Compound & Space group & Case & Theory & Remark & Result \\
\hline
Zr3Te2 & I4/mmm & - & LDA & - & density of states within about 0.4 eV of the Fermi level 0.766 states/eV per atom \\
lanthanum iridium telluride La$_{7}$Ir$_{2}$Te$_{2}$ & Imm2 & v$_{La}^{0}$ center (site 1 of 4), 33-atom cell & r2SCAN & - & density of states within about 0.4 eV of the Fermi level 0.962 states/eV per atom \\
NbWMo2Se8 & Imm2 & neutral Se vacancy (site 4 of 4), 24-atom cell & GAM & doubtful: the cells may differ in a second way, such as a distortion that only some of them made, so their differences needn't come from the stated change & density of states within about 0.4 eV of the Fermi level 0.193 states/eV per atom \\
Hf-Rh-Co-Ga compound HfRhCoGa & F$\bar{4}$3m & - & OFR2 & - & density of states within about 0.4 eV of the Fermi level 0.354 states/eV per atom; spin polarisation near the Fermi level 66.68 %; largest spin moment on one atom 0.964 μB \\
Y-Pt-Al compound Y$_{4}$PtAl$_{3}$ & Pmm2 & v$_{Pt}^{0}$ center, 32-atom cell & r2SCAN+D3(BJ)-ATM+SOC & - & density of states within about 0.4 eV of the Fermi level 0.803 states/eV per atom \\
TaIr2Cu & I4/mmm & neutral Ir vacancy, 32-atom cell & N12 & - & density of states within about 0.4 eV of the Fermi level 0.583 states/eV per atom \\
hafnium sulfide Hf$_{2}$S & P6$_{3}$/mmc & Ga$_{Hf}$ center, 1 in 16 & r2SCAN & - & density of states within about 0.4 eV of the Fermi level 0.366 states/eV per atom \\
Mo$_{3}$TiS$_{5}$Se$_{3}$ & Cm & - & OFR2 & - & density of states within about 0.4 eV of the Fermi level 0.319 states/eV per atom \\
yttrium aluminum nitride Y$_{3}$AlN & Pm$\bar{3}$m & Sn$_{Al}$ center, 1 in 8 & HSE06 & - & density of states within about 0.4 eV of the Fermi level 0.370 states/eV per atom \\
titanium ruthenium germanide TiRuGe & Pnma & - & HSE06 & - & density of states within about 0.4 eV of the Fermi level 0.172 states/eV per atom \\
Nb-Al compound Nb$_{4}$Al$_{3}$ & Cmmm & Zn$_{Al}$ center, 1 in 12 & r2SCAN & - & density of states within about 0.4 eV of the Fermi level 0.728 states/eV per atom \\
PbSiC$_{2}$ & Amm2 & - & LDA & - & density of states within about 0.4 eV of the Fermi level 0.236 states/eV per atom \\
L21 InPd$_{2}$Ti & - & Au$_{Pd}$ center, 1 in 16 & r2SCAN+SOC & - & density of states within about 0.4 eV of the Fermi level 0.703 states/eV per atom \\
Cu3Au-type Ir$_{3}$Ta & - & - & PBEsol & - & density of states within about 0.4 eV of the Fermi level 0.411 states/eV per atom \\
Ti-W-Pt-Al compound TiWPt$_{2}$Al$_{4}$ & Pmm2 & - & LDA & - & density of states within about 0.4 eV of the Fermi level 0.570 states/eV per atom \\
palladium indium oxide Pd$_{2}$InO$_{4}$ & I4$_{1}$/a & v$_{Pd}^{0}$ center, 28-atom cell & mBEEF & - & density of states within about 0.4 eV of the Fermi level 0.551 states/eV per atom \\